Calculated properties

Ba3Ge2Si (space group Pnma)
functional: DFT-r2SCAN
mean Bader charge (Ba): 1.13 e
mean Bader charge (Ge): -1.33 e
mean Bader charge (Si): -0.73 e